Calculated properties

We ran r2SCAN on Y₂AgAu [Fm3̄m, No. 225] and found that its DOS within ~0.4 eV of E_F is 0.613 states/eV per atom.
When MgPbGeO₄ [Pmc2₁, No. 26] is calculated with PBEsol, the DOS within ~0.4 eV of E_F is 0.155 states/eV per atom, the arithmetic mean of the Voigt and Reuss shear moduli is 39.43 GPa, the Hill-averaged Young's modulus is 99.56 GPa, the isotropic Poisson ratio (VRH) is 0.263, the isotropic aggregate V_P is 4.251 km s⁻¹ and the polycrystalline transverse sound velocity is 2.413 km s⁻¹.